DFT results

FeCoNi4 (110) surface in Pmm2, 4.0 Å film
functional: PET-OMat-S (machine-learned potential)
surface energy per unit area: 2.0 J/m²